Task: estimate the MACE-MPA-0 (machine-learned potential) result for NiPt2Fe (Pmmm, No. 47) (-1.2% uniaxial strain parallel to [001]).
Answer: atomic volume 13.7 Å3/atom

Q: What does optB88-vdW give for Re2S3Te (Imm2, No. 44) (using the W2S3Te cell parameters)?
A: The electronic DOS in a window of about ±0.4 eV centered on the Fermi energy is 0.588 states/eV per atom.